orthorhombic WMoRu3Rh3 (Amm2, orthorhombic) / PET-OMAD-S (machine-learned potential) / bulk modulus: 296 GPa
tetragonal BaMg2Cu2 (I4/mmm, tetragonal), uniaxial strain ε = -0.75% along [001] / LDA / density of states within about 0.2 eV of the Fermi level: 0.563 states/eV per atom / energy relative to the unstrained cell: 0.192 meV/atom / uniaxial stress, positive in tension: -0.251 GPa